{"formula": "Cu2GeTe3", "sg": "Imm2", "case": "+2% biaxial strain in the (010) plane", "xc": "r²SCAN", "density of states within about 0.2 eV of the Fermi level [states/eV per atom]": 0.189, "energy relative to the unstrained cell [meV/atom]": 7.049, "mean in-plane stress, positive in tension [GPa]": 2.022}
{"formula": "TiCu4Al3", "sg": "I4/mmm", "xc": "LDA", "density of states within about 0.2 eV of the Fermi level [states/eV per atom]": 0.559}
{"formula": "monoclinic Pb2ZnSeS2", "sg": "C2/c", "case": "using the Pb2SnSeS2 cell parameters", "xc": "GGA-PBEsol", "mean distance to the nearest neighbour [Å]": 2.715, "mean distance from the Zn site to its 6 nearest neighbours [Å]": 2.813}
{"formula": "SrLi2S2", "sg": "P-3m1", "xc": "LDA", "remark": "without LO-TO splitting", "highest zone-center phonon frequency [cm-1]": 406}
{"formula": "tetragonal ordered Ba0.5Ca0.5WO4", "sg": "I-4", "xc": "HSE", "remark": "doubtful: it includes the strain energy of another functional's geometry", "energy of mixing from BaWO4 and CaWO4 in the I41/a structure [meV/atom]": 33.37}
{"formula": "hexagonal Ti2CoS3", "sg": "P6_322", "xc": "r²SCAN", "remark": "not the ground state", "density [g/cm³]": 4.500, "mean distance to the nearest neighbour [Å]": 2.489, "lattice constant a [Å]": 5.998, "lattice constant c [Å]": 5.941, "mean distance from Ti to its 6 nearest neighbours [Å]": 2.493, "mean distance from Co to its 6 nearest neighbours [Å]": 2.487}
{"formula": "orthorhombic Ga2InNSb2", "sg": "Imm2", "xc": "GGA-PBEsol", "bulk modulus [GPa]": 67}
{"formula": "orthorhombic BaAl2Se2Te2", "sg": "Cccm", "xc": "GGA-PBEsol", "hole mass (harmonic mean over directions) [m_e]": 0.658, "shear modulus (Hill average) [GPa]": 13.91, "Young's modulus (Hill average) [GPa]": 35.48, "Poisson's ratio (Hill average)": 0.275, "longitudinal speed of sound in a polycrystal [km/s]": 3.129}
{"formula": "tetragonal aluminum monophosphide", "sg": "P4_2/mnm", "case": "uniaxial strain ε = +1.5% along [001]", "xc": "GW (G0W0 from r2SCAN)", "calculated smallest direct gap [eV]": 2.650, "experimental value": "unstrained AlP (F-43m): smallest direct gap = 3.56 eV (300 K)"}
{"formula": "orthorhombic CaYAgSe3", "sg": "Cmcm", "xc": "r²SCAN", "volume [Å³/atom]": 24.6}
{"formula": "monoclinic Pb2Ge3C", "sg": "Cm", "case": "using the Sn2Ge3C cell parameters", "xc": "r2SCAN+SOC", "calculated band gap [eV]": 0.00}
{"formula": "trigonal MnPt3Ga2", "sg": "P-3m1", "xc": "GGA-PBEsol", "remark": "not the ground state", "density of states within about 0.2 eV of the Fermi level [states/eV per atom]": 0.445, "spin polarisation near the Fermi level [%]": -15.55, "shear modulus (Hill average) [GPa]": 43.06, "Young's modulus (Hill average) [GPa]": 120.1, "elastic constant C11 [GPa]": 280.8, "elastic constant C12 [GPa]": 188.0}
{"formula": "orthorhombic Ta2ZrMoC4", "sg": "Pmmm", "xc": "BEEF-vdW", "formation energy [eV/atom]": -0.53}
{"formula": "tetragonal SrMgBiH", "sg": "P4/nmm", "xc": "rSCAN", "calculated band gap [eV]": 0.73}
{"formula": "monoclinic ordered Mo0.75W0.25O3", "sg": "Cm", "case": "under biaxial strain of -1.2% in the (001) plane", "xc": "r2SCAN+SOC", "energy relative to the unstrained cell [meV/atom]": 2.198, "mean in-plane stress, positive in tension [GPa]": -2.207}
{"formula": "tetragonal PdPt4Ag4", "sg": "I4/mmm", "xc": "SG4", "density of states within about 0.4 eV of the Fermi level [states/eV per atom]": 0.793, "energy of mixing from Pd5Ag4 and Pt5Ag4 in the I4/mmm structure [meV/atom]": 6.983}